With DFT (PBEsol), we obtain for the neutral lanthanum vacancy (V_{La}) in LaNi2Ge2 (lanthanum nickel germanide) [I4/mmm] (25-atom host supercell, chemical potentials taken from the elemental phases) a formation energy of 4.61 eV.
Calculations on a neutral F interstitial in RbKRhF6 [F-43m] (36-atom cell, from the pure elements) with DFT (PBEsol) yield a formation energy of 0.53 eV.
Calculations on a neutral native thallium interstitial (Tl_{i}) in rock salt thallium bromide [Fm-3m] (32-atom simulation cell, Br-rich chemical potentials) with DFT (PBE) (remark: doubtful) yield a formation energy of 3.38 eV.
With MACE-MPA-0 (machine-learned potential), we obtain for a neutral Ge interstitial in Ge2STe [Cm] (36-atom cell, from the pure elements) a formation energy of 0.78 eV.
With DFT (PBEsol), we obtain for the neutral cadmium vacancy (V_{Cd}) (site 4 of 4) in Cd2Se2TeZn [Cm] (36-atom host supercell, chemical potentials taken from the elemental phases) a formation energy of 2.66 eV.
Calculations on the neutral potassium vacancy (V_{K}) in KBBF (BBe2F2KO3) (36-atom host supercell, chemical potentials taken from the elemental phases) with DFT (PBEsol) (remark: doubtful: it includes the strain energy of another functional's geometry) yield a formation energy of 6.36 eV.
Calculations on a neutral aluminum antisite on the gallium site (Al_{Ga}) (next to 4 As) in Al2As3Ga2Sb [R3m] (32-atom host supercell, chemical potentials taken from the elemental phases) with PET-OMat-S (machine-learned potential) yield a formation energy of -0.28 eV.
Calculations on the neutral oxygen vacancy (V_{O}) (site 2 of 4) in Y2TaNbO8 (yttrium tantalum niobium oxide) [C2] (24-atom host supercell, chemical potentials taken from the elemental phases) with DFT (PBEsol) yield a formation energy of 6.02 eV.